First-principles data

m-hafnium dioxide, Ni_Hf center, charge +1, spin 1/2, about C1 symmetry, nucleus: Ni with 6 O at 1.84 to 2.06 Å, part of the defect, 1.95 Å from the atom with the most spin by PBEsol on HSE06 geometries (remark: transition-metal guests' couplings missed their lab check; a lower, rearranged state exists; the ground state is unsure; the orbital term is left out, and may be large) → axial ⁶¹Ni hyperfine coupling b (A∥ = a + 2b) -2.18 MHz
beta-gallia [C2/m], Ni_Ga center, charge 0, spin 1/2, on the Ga site with 6 O at a mean 2.00 Å, about C1 symmetry, nucleus: Ni with 6 O at 1.89 to 2.12 Å, part of the defect and with the most spin by DD-PBE0 on HSE06 geometries (remark: transition-metal guests' couplings missed their lab check; the orbital term is left out, and may be large) → axial ⁶¹Ni hyperfine coupling b (A∥ = a + 2b) -72.6 MHz